Formula	Symmetry	Case	measured	Method	Remark	Result
PbLaSOCl	#6	-	-	LDA	doubtful: it includes the strain energy of another functional's geometry	formation energy -2.07 eV/atom
MgCdSe2	P-4m2	-3.6% biaxial strain in the (001) plane	-	r²SCAN	-	strain normal to the (001) plane 4.972 %
CaMg5P4	P-3m1	-	-	PET-MAD-S 1.6 (machine-learned potential)	-	shear modulus (Hill average) 38.83 GPa; Young's modulus (Hill average) 96.06 GPa; elastic constant C11 124.9 GPa; elastic constant C12 44.57 GPa; elastic constant C13 28.34 GPa; elastic constant C33 101.3 GPa
ZnMg5O6	#155	-1% biaxial strain in the (0001) plane	-	OFR2	-	calculated smallest direct gap 2.987 eV
Ga2InRuMg2	#12	-	-	OFR2	-	formation energy -0.17 eV/atom
CuAg2Fe	#123	-	-	GGA-PBEsol	-	lowest optical phonon at the zone centre (negative if imaginary) 91.00 cm⁻¹
BiTlS2	#160	-	BiTlS2 (R-3m): band gap = 0.4 eV	DD-r2SCANH	-	calculated band gap 1.20 eV
Sn2Pb3Se2Te3	#160	-	-	optB88-vdW	doubtful: it includes the strain energy of another functional's geometry	formation energy -0.44 eV/atom
Al3NiIrRu	#99	-	-	HSE	-	density of states within about 0.2 eV of the Fermi level 0.189 states/eV per atom
ScRbGeBr3Cl3	#1	-	-	r²SCAN	-	calculated band gap 3.20 eV
Zn2Cd2CaTe5	#160	+0.75% uniaxial strain along [0001]	-	r²SCAN	-	calculated smallest direct gap 1.165 eV
AlGa2N2P	#44	+1.5% biaxial strain in the (100) plane	-	r²SCAN	-	volume 14.1 Å³/atom